DFT results

ZrV2O6 (space group Cm) by a test of r2SCAN+U's magnetic order (no splitting calculated) (remark: not an altermagnet) → HSE06 mean altermagnetic band splitting 0.000 eV
BaCoO2 (space group I-42d, #122) by HSE06 → HSE06 mean altermagnetic band splitting 0.005 eV
GeV2O5 (space group C2/c, #15) by a test of r2SCAN's magnetic order (no splitting calculated) (remark: not an altermagnet) → HSE06 mean altermagnetic band splitting 0.000 eV
FeVO4 (space group Cc, #9) by HSE06 → HSE06 mean altermagnetic band splitting 0.105 eV